Calculated properties

Ti2Mg3O7 (space group Cmc21)
functional: r²SCAN
density: 3.85 g/cm³
energy above competing phases: 72 meV/atom
cohesive energy: 5.99 eV/atom

PrNHCl (space group Pnma)
functional: rev-vdW-DF2
density: 5.04 g/cm³
energy above competing phases: 23 meV/atom

8H-MnBaO3 (space group P63/mmc)
functional: r²SCAN+U
density: 6.07 g/cm³
energy above competing phases: -26 meV/atom
experiment: MnBaO3 (β, hexagonal, P63/mmc): density = 6.11 g/cm³ (X-ray density)

Y3SiTe2 (space group Immm)
functional: r²SCAN+rVV10
density: 5.47 g/cm³
energy above competing phases: 20 meV/atom
cohesive energy: 5.24 eV/atom
states at Fermi level: 0.33 per eV per atom

Co3Mo2Si (space group P63/mmc)
functional: GGA-PBEsol
density: 9.38 g/cm³
energy above competing phases: -37 meV/atom
states at Fermi level: 1.19 per eV per atom

OsB2 (space group P63/mmc)
functional: rev-vdW-DF2
density: 12.90 g/cm³
energy above competing phases: 7 meV/atom
states at Fermi level: 0.35 per eV per atom
experiment: OsB2 (orthorhombic, Pmmn): density = 12.83 g/cm³ (theoretical density from lattice)

Y4SbTe3 (space group Pm-3m)
functional: r²SCAN+rVV10
density: 6.15 g/cm³
energy above competing phases: 14 meV/atom
cohesive energy: 5.00 eV/atom
states at Fermi level: 0.48 per eV per atom

Ga2GeSe (space group I-42d)
functional: r²SCAN+rVV10
density: 5.15 g/cm³
energy above competing phases: -1 meV/atom
cohesive energy: 3.55 eV/atom